Calculations on Re2S2SeTe (P3m1) with GGA-PBE yield an electronic DOS in a window of about ±0.2 eV centered on the Fermi energy of 0.798 states/eV per atom. Calculations on CoPd3Ge2Si2 (Pm) (pressure: 9 GPa) with rSCAN yield an electronic DOS in a window of about ±0.2 eV centered on the Fermi energy of 0.266 states/eV per atom.